First-principles data

Task: estimate the DFT (r2SCAN) result for Ga2 La1 Rh1 (#11).
Answer: average QTAIM atomic volume of La 22.1 Å³, average QTAIM atomic volume of Rh 21.1 Å³ and average QTAIM atomic volume of Ga 18.5 Å³

Task: estimate the DFT (r2SCAN) result for C15 Dy12 Mn5 (#189).
Answer: average QTAIM atomic volume of Dy 15.9 Å³, average QTAIM atomic volume of Mn 14.5 Å³ and average QTAIM atomic volume of C 14.4 Å³

Task: estimate the DFT (r2SCAN) result for AcWO4F (C2/m).
Answer: average QTAIM atomic volume of Ac 21.6 Å³, average QTAIM atomic volume of W 12.0 Å³, average QTAIM atomic volume of O 19.0 Å³ and average QTAIM atomic volume of F 18.6 Å³

Task: estimate the r2SCAN+rVV10 result for CH3N5OZn (#57).
Answer: average QTAIM atomic volume of Zn 11.1 Å³, average QTAIM atomic volume of C 4.7 Å³, average QTAIM atomic volume of O 16.4 Å³, average QTAIM atomic volume of N 13.1 Å³ and average QTAIM atomic volume of H 2.6 Å³

Task: estimate the r2SCAN+rVV10 result for RbBiCdSe3 (P21/m).
Answer: average QTAIM atomic volume of Rb 28.5 Å³, average QTAIM atomic volume of Bi 24.1 Å³, average QTAIM atomic volume of Cd 20.3 Å³ and average QTAIM atomic volume of Se 37.2 Å³

Task: estimate the DFT (r2SCAN) result for Fe3 Sc1 Ta2 (#123).
Answer: average QTAIM atomic volume of Sc 10.9 Å³, average QTAIM atomic volume of Ta 14.6 Å³ and average QTAIM atomic volume of Fe 16.0 Å³

Task: estimate the r2SCAN+U result for Br8 Np2 Tl1 (#2).
Answer: average QTAIM atomic volume of Tl 32.9 Å³, average QTAIM atomic volume of Np 20.5 Å³ and average QTAIM atomic volume of Br 33.5 Å³

Q: What does r2SCAN+rVV10 give for Se2 Te5 Y5 (#12)?
A: The average QTAIM atomic volume of Y is 16.4 Å³, the average QTAIM atomic volume of Te is 41.1 Å³ and the average QTAIM atomic volume of Se is 35.6 Å³.

Task: estimate the DFT (r2SCAN) result for In1 Ni2 Tb2 (#127).
Answer: average QTAIM atomic volume of Tb 17.3 Å³, average QTAIM atomic volume of Ni 19.0 Å³ and average QTAIM atomic volume of In 26.4 Å³

Q: What does DFT (r2SCAN) give for AgPdF6 (Cc)?
A: The average QTAIM atomic volume of Ag is 14.8 Å³, the average QTAIM atomic volume of Pd is 10.4 Å³ and the average QTAIM atomic volume of F is 13.3 Å³.

Q: What does DFT (r2SCAN) give for Mg14HfCu (Amm2)?
A: The average QTAIM atomic volume of Mg is 15.6 Å³, the average QTAIM atomic volume of Hf is 70.4 Å³ and the average QTAIM atomic volume of Cu is 41.0 Å³.

Q: What does DFT (r2SCAN) give for As3 P2 Sc6 Se1 (#12)?
A: The average QTAIM atomic volume of Sc is 10.9 Å³, the average QTAIM atomic volume of As is 29.4 Å³, the average QTAIM atomic volume of P is 28.3 Å³ and the average QTAIM atomic volume of Se is 28.6 Å³.

Q: What does r2SCAN+rVV10 give for Cr2 Rb2 Se6 Sn1 (#12)?
A: The average QTAIM atomic volume of Rb is 28.4 Å³, the average QTAIM atomic volume of Cr is 10.8 Å³, the average QTAIM atomic volume of Sn is 16.7 Å³ and the average QTAIM atomic volume of Se is 32.4 Å³.

Task: estimate the r2SCAN+rVV10 result for PbSe2 (I4/mcm).
Answer: average QTAIM atomic volume of Pb 24.4 Å³ and average QTAIM atomic volume of Se 27.9 Å³

Task: estimate the DFT (r2SCAN) result for ordered LaIr2In0.5Ga1.5 (#115).
Answer: average QTAIM atomic volume of La 20.8 Å³, average QTAIM atomic volume of Ir 24.0 Å³, average QTAIM atomic volume of In 17.6 Å³ and average QTAIM atomic volume of Ga 13.7 Å³

Task: estimate the DFT (r2SCAN) result for Ga4 La1 Ni2 Rh1 (#166).
Answer: average QTAIM atomic volume of La 23.9 Å³, average QTAIM atomic volume of Ni 14.6 Å³, average QTAIM atomic volume of Rh 16.3 Å³ and average QTAIM atomic volume of Ga 15.9 Å³

Q: What does r2SCAN+rVV10 give for Co1 K2 Se2 (#72)?
A: The average QTAIM atomic volume of K is 22.5 Å³, the average QTAIM atomic volume of Co is 13.5 Å³ and the average QTAIM atomic volume of Se is 41.2 Å³.

Task: estimate the r2SCAN+rVV10 result for C9H8N3O5SV (#11).
Answer: average QTAIM atomic volume of V 7.6 Å³, average QTAIM atomic volume of C 9.4 Å³, average QTAIM atomic volume of O 17.1 Å³, average QTAIM atomic volume of N 12.8 Å³, average QTAIM atomic volume of H 4.3 Å³ and average QTAIM atomic volume of S 24.1 Å³

Q: What does DFT (r2SCAN) give for Ba1 Ga4 Pt2 (#71)?
A: The average QTAIM atomic volume of Ba is 23.6 Å³, the average QTAIM atomic volume of Pt is 24.2 Å³ and the average QTAIM atomic volume of Ga is 15.7 Å³.

Q: What does DFT (r2SCAN) give for Ta3NbW2 (P4/mmm)?
A: The average QTAIM atomic volume of Ta is 16.0 Å³, the average QTAIM atomic volume of Nb is 17.1 Å³ and the average QTAIM atomic volume of W is 19.2 Å³.

Q: What does r2SCAN+rVV10 give for C8H10N16O5 (#15)?
A: The average QTAIM atomic volume of C is 7.0 Å³, the average QTAIM atomic volume of H is 2.4 Å³, the average QTAIM atomic volume of O is 15.3 Å³ and the average QTAIM atomic volume of N is 12.2 Å³.

Q: What does DFT (r2SCAN) give for Cs1 O8 S2 Tc1 (#147)?
A: The average QTAIM atomic volume of Cs is 36.1 Å³, the average QTAIM atomic volume of Tc is 12.2 Å³, the average QTAIM atomic volume of S is 3.6 Å³ and the average QTAIM atomic volume of O is 15.3 Å³.

Task: estimate the DFT (r2SCAN) result for Ba2 Ga1 Mg1 (#63).
Answer: average QTAIM atomic volume of Ba 33.7 Å³, average QTAIM atomic volume of Mg 22.7 Å³ and average QTAIM atomic volume of Ga 50.6 Å³

Q: What does DFT (r2SCAN) give for Ca6 In2 O1 (#225)?
A: The average QTAIM atomic volume of Ca is 16.9 Å³, the average QTAIM atomic volume of In is 59.6 Å³ and the average QTAIM atomic volume of O is 16.2 Å³.